{"formula": "GaF₃(011̄2) surface at a six-coordinate site", "case": "vacancy left by removing a top Ga atom (originally bonded to 6 F) and 3 F, 2.01 nm² supercell", "xc": "ωB97M-V//r²SCAN+rVV10", "remark": "not checked against measurements", "change in energy once the other metal atoms can change sites [eV]": -0.94}